* FeCoSn in P63/mmc: DFT (PBE) theoretical band gap Eg 0.0 eV